[r2SCAN with HSE06 band edges + a polaron self-interaction correction] rutile titanium dioxide (space group P4_2/mnm), aluminum interstitial (Al(i)) (remark: a lower state may be missing; such peaks were too low in GaN): vertical emission energy for radiative hole capture by the +2 state = 2.51 eV
[r2SCAN with HSE06 band edges] HZO (space group P-1), tantalum substitutional on zirconium (TaZr), an ordered alloy (remark: such peaks were too low in GaN; this method missed its lab check on levels): vertical emission energy for radiative hole capture by the 0 state = 3.73 eV
[r2SCAN with HSE06 band edges] zincblende silicon carbide, copper substitutional on silicon (CuSi) (remark: such peaks were too low in GaN; this method missed its lab check on levels): vertical emission energy for radiative hole capture by the -1 state = 1.36 eV
[r2SCAN+rVV10 with HSE06 band edges] 2H-MoS2 (space group P63/mmc), interstitial W (remark: a lower state may be missing; such peaks were too low in GaN): peak photon energy emitted if electron capture by the +2 charge state is radiative = 0.76 eV
[r2SCAN with HSE06 band edges] indium gallium zinc oxide (space group R3m), silver interstitial (Ag(i)) (remark: a lower state may be missing; such peaks were too low in GaN): peak photon energy emitted if electron capture by the +2 charge state is radiative = 1.31 eV
[r2SCAN+rVV10 with HSE06 band edges] 2H-tungsten disulfide, silver substitutional on tungsten (AgW) (remark: a lower state may be missing; such peaks were too low in GaN): vertical emission energy for radiative hole capture by the -2 state = 1.16 eV
[r2SCAN with HSE06 band edges + a polaron self-interaction correction] α-Al2O3 (space group R-3c), Be on Al's site (remark: such peaks were too low in GaN; this method missed its lab check on levels): peak photon energy emitted if electron capture by the 0 charge state is radiative = 4.55 eV
[r2SCAN with HSE06 band edges] beta-Ga2O3 (space group C2/m), interstitial Au (remark: a lower state may be missing; an unsure finite-size correction; such peaks were too low in GaN): peak photon energy emitted if electron capture by the +3 charge state is radiative = 1.11 eV